Task: estimate the DFT-r2SCAN result for Y2ScAg2 (P4/mbm).
Answer: density of electronic states at ε$_F$ 0.97 per eV per atom

Q: What does DFT-r2SCAN give for Mo5Ge3 (I4/mcm)?
A: The density of electronic states at ε$_F$ is 0.53 per eV per atom.

Task: estimate the DFT-r2SCAN result for Ni$_2$Ir (#12).
Answer: density of electronic states at ε$_F$ 1.10 per eV per atom

Q: What does DFT-r2SCAN give for LuAuIn (P-62m)?
A: The density of electronic states at ε$_F$ is 0.30 per eV per atom.